Calculated properties

Formula  Symmetry  Functional  Result
CsErS2  P63/mmc  r2SCAN+rVV10  mean Bader basin volume (Cs) 34.2 Å³; mean Bader basin volume (Er) 15.0 Å³; mean Bader basin volume (S) 31.1 Å³
RbCuPdS5  P21/m  r2SCAN meta-GGA  mean Bader basin volume (Rb) 27.6 Å³; mean Bader basin volume (Cu) 13.2 Å³; mean Bader basin volume (Pd) 19.9 Å³; mean Bader basin volume (S) 23.5 Å³
Sc3CI5  P-1, #2  r2SCAN+rVV10  mean Bader basin volume (Sc) 11.7 Å³; mean Bader basin volume (C) 14.7 Å³; mean Bader basin volume (I) 44.1 Å³
Tl6SCl4  P4/mnc, #128  r2SCAN+rVV10  mean Bader basin volume (Tl) 29.2 Å³; mean Bader basin volume (S) 25.0 Å³; mean Bader basin volume (Cl) 29.1 Å³
Sr4Au2N  I4/mmm, #139  r2SCAN meta-GGA  mean Bader basin volume (Sr) 21.4 Å³; mean Bader basin volume (Au) 50.2 Å³; mean Bader basin volume (N) 20.0 Å³
Gd6C3Cl5  C2/m, #12  r2SCAN meta-GGA  mean Bader basin volume (Gd) 16.9 Å³; mean Bader basin volume (C) 19.8 Å³; mean Bader basin volume (Cl) 29.5 Å³
BaPb2(BO3)2  P-3, #147  r2SCAN+rVV10  mean Bader basin volume (Ba) 24.8 Å³; mean Bader basin volume (Pb) 29.8 Å³; mean Bader basin volume (B) 1.7 Å³; mean Bader basin volume (O) 17.5 Å³
K3Dy2TmO6  C2/m, #12  r2SCAN meta-GGA  mean Bader basin volume (K) 18.3 Å³; mean Bader basin volume (Dy) 13.8 Å³; mean Bader basin volume (Tm) 12.6 Å³; mean Bader basin volume (O) 15.7 Å³